DFT results

| crystal | symmetry | case | theory | result |
|---|---|---|---|---|
| In₂BiSbTe₄ | P2/m | neutral In on the Bi site (In(Bi)), 32-atom cell | r²SCAN | mean outward shift of the defect site's first shell of neighbours 0.010 Å; largest shift of a host atom 0.059 Å |
| Ba₂SiSe₃S₂ | Cm | - | PBEsol | mean distance from Se to its nearest neighbour 2.249 Å; mean distance from S to its nearest neighbour 2.178 Å |